First-principles data

Within r²SCAN, a (101̄0)-oriented PtB surface [P3̄m1, trigonal] (13.3 Å slab) (remark: doubtful) is found to have an electron work function of 5.45 eV.